| Compound | Space group | Case | Method | Result | lab value |
|---|---|---|---|---|---|
| NiAs-type SnCu | - | -1.2% (0001) biaxial strain | SevenNet-l3i5 (machine-learned potential) | energy relative to the unstrained structure 1.827 meV per atom; average in-plane stress (tensile positive) -1.267 GPa | - |
| tetragonal ruthenium nickel silicide RuNiSi4 | P4/mmm | - | DFT-PBE | lowest zone-centre optic mode frequency (negative when imaginary) 120.8 cm-1 | - |
| cubic HfZn3 intermetallic | Fm-3m | - | DFT-PBEsol | lowest zone-centre optic mode frequency (negative when imaginary) 130.9 cm-1; EPC constant λ 0.344; mean free path l_e of conduction electrons at 300 K 9.258 nm | - |
| gallium arsenide (GaAs) | - | ε_[110] = +2.4%, uniaxial | GW (G₀W₀@PBE) | computed bandgap 1.1 eV | unstrained GaAs (F-43m): band gap = 1.43 eV (bulk) |
| 2H-SnS2 | P-3m1 | +1.5% biaxial strain in the (0001) plane | MACE-MPA-0+D3(BJ) (machine-learned potential) | atomic volume 23 Å³/atom | - |
| monoclinic sodium (Na) | C2/m | - | MS2 | electronic density of states near the Fermi level (within about 0.4 eV) 0.464 states/eV per atom | - |
| Ru2P | Fm-3m | - | DFT-PBEsol | electronic density of states near the Fermi level (within about 0.2 eV) 1.216 states/eV per atom; average Fermi velocity 5.035 10⁵ m/s; Voigt–Reuss–Hill shear modulus 56.76 GPa; E_Hill 159.2 GPa; elastic constant C11 458.4 GPa; elastic constant C12 177.8 GPa | - |
| TiTc | Pm-3m | - | DFT-PBEsol | density ρ 8.395 g/cm3; average nearest-neighbor distance ⟨d_NN⟩ 2.656 angstrom; cell parameter a 3.066 angstrom; mean distance between the technetium site and the 8 closest atoms 2.656 angstrom | a = 3.091 Å (CsCl type, annealed at 700 °C, X-ray diffraction) |
| cubic Ca3NSb | Pm-3m | ε_[001] = +3.6%, uniaxial | DFT-PBEsol | density ρ 3.749 g/cm3; average nearest-neighbor distance ⟨d_NN⟩ 2.605 angstrom; distance from nitrogen to the closest atom in its first coordination shell 2.387 angstrom; maximum distance from N to its first-shell neighbors 2.487 angstrom; average Poisson strain -0.548 % | - |
| TiSiO4 | I-4m2 | - | DFT-PBEsol | elastic constant C33 310.1 GPa; elastic constant C44 85.95 GPa; ν_VRH 0.312; aggregate compressional wave velocity V_P 9.446 km s⁻¹; v_t (polycrystal) 4.941 km s⁻¹; θ_D^el 762.3 K | - |
| cubic zirconium platinum germanide ZrPtGe | F-43m | - | DFT-PBEsol | computed bandgap 1.2 eV | - |
| antifluorite lithium sulfide | Fm-3m | +3% (110) biaxial strain | DFT-PBEsol | aggregate compressional wave velocity V_P 6.879 km s⁻¹; v_t (polycrystal) 4.382 km s⁻¹; θ_D^el 572.2 K | - |
| hexagonal beryllium (Be) | P63/mmc | - | DFT-PBEsol | electronic density of states near the Fermi level (within about 0.2 eV) 0.056 states/eV per atom; Drude plasma energy ħω_p averaged over directions 5.714 eV; ħω_p,ab 6.120 eV; Drude plasma energy ħω_p along the c axis 4.800 eV; directionally averaged resistivity–mean free path product 19.08 10⁻¹⁶ Ω m²; ab-plane ρ × λ 17.00 10⁻¹⁶ Ω m² | - |
| trigonal GaAlBAs3 | P3m1 | +3% (11-20) biaxial strain, out-of-plane dimension fixed | DFT-PBEsol | energy relative to the unstrained structure 21.75 meV per atom; average in-plane stress (tensile positive) 5.472 GPa | - |
| CuAu-ordered InGaP2 | P-4m2 | +3% biaxial strain in the (001) plane | LAK | atomic volume 24 Å³/atom | - |
| orthorhombic barium aluminum silicide Ba3Al2Si2 | Immm | - | DFT-PBEsol | enthalpy of formation -0.4 eV per atom | - |